{"formula": "WAg3Cl8", "sg": "No. 21", "xc": "HSE06", "calculated electronic band gap [eV]": 1.0}
{"formula": "BiBa4AsO", "sg": "No. 63", "xc": "HSE06", "calculated electronic band gap [eV]": 1.1}
{"formula": "Al2MnGe", "sg": "No. 63", "xc": "HSE06", "calculated electronic band gap [eV]": 0.0}
{"formula": "NbAgBaSe4", "sg": "No. 11", "xc": "HSE06", "calculated electronic band gap [eV]": 2.1}
{"formula": "FeBa3SbO7", "sg": "No. 107", "xc": "HSE06", "calculated electronic band gap [eV]": 2.5}
{"formula": "C10H5ClO3", "sg": "No. 2", "xc": "HSE06", "calculated electronic band gap [eV]": 3.6}
{"formula": "CsBeCl3", "sg": "C2/m", "xc": "HSE06", "calculated electronic band gap [eV]": 7.4}
{"formula": "C12H12ClFN2O3", "sg": "No. 2", "xc": "HSE06", "calculated electronic band gap [eV]": 2.9}
{"formula": "FeBa2TeO6", "sg": "No. 12", "xc": "r²SCAN+U", "calculated electronic band gap [eV]": 1.9}
{"formula": "AgAu4Sb", "sg": "Cmmm", "xc": "HSE06", "calculated electronic band gap [eV]": 0.0}
{"formula": "Sr4Hf3O10", "sg": "I4/mmm", "xc": "GW (G0W0@r²SCAN)", "calculated electronic band gap [eV]": 6.0}
{"formula": "ZnRh3W2", "sg": "No. 123", "xc": "r²SCAN", "calculated electronic band gap [eV]": 0.0}